First-principles data

clean ruthenium (0001) surface, reaction SiH3(NiPr2) → SiH3* + NiPr2* (SiH3(NiPr2) = (diisopropylamino)silane), 1.01 nm² cell by r²SCAN+rVV10 => Bader charge of the reacting Ru atom at the transition state 0.23 e, Bader charge of the reacting Si atom at the transition state 1.74 e, Bader charge of the reacting N atom at the transition state -1.06 e